First-principles data

ωB97M-V/SMD//B3LYP-D4 gives the rupture of the Si–N linkage of SiF3-N(SiH3)2, a molecular model of silicon nitride, by HF together with H3PO4 in aqueous medium (associative mechanism, not the lowest pathway located, 3 additional explicit waters, preformed etchant complex at 1 mol/L) (remark: this method missed its lab check; ωB97M-V's Si-N barriers are far below those from measured etch rates) a maximum Gibbs energy rise from the reactants or any minimum to a later transition state at 25 °C of 53.6 kJ/mol.

detailed balance with unit sticking on r²SCAN+rVV10//rev-vdW-DF2 predicts that C2H2 adsorbed on Si-terminated NiSi2(111) (remark: the same calculation in rev-vdW-DF2 missed its lab check on binding energies) has a log10 of the rate constant for desorption in s⁻¹ at 200 °C of -4.6, a log10 of the rate constant for desorption in s⁻¹ at 300 °C of -0.8 and a log10 of the rate constant for desorption in s⁻¹ at 400 °C of 1.9.

rev-vdW-DF2 gives CH3NH* → CH3* + NH* on Ni(111) a TS C···N distance (bond cleavage) of 1.92 angstrom, an absolute value of the transition-state imaginary frequency, frozen slab of 497 cm-1, a net charge on the adsorbate at the saddle point (Bader partitioning) of -0.46 e and a change in forward activation energy on including zero-point energy of -0.11 eV.

HSE06 (relaxed in HSE06) gives an O vacancy binding two H atoms in amorphous In-Ga-Zn-O (In:Ga:Zn = 2:1:2) (5 sampled electron trap sites, E_F at the CBM) (remark: a learned potential made the glass; not checked against measurements) a share of sites most stable in charge state +2 of 100 %.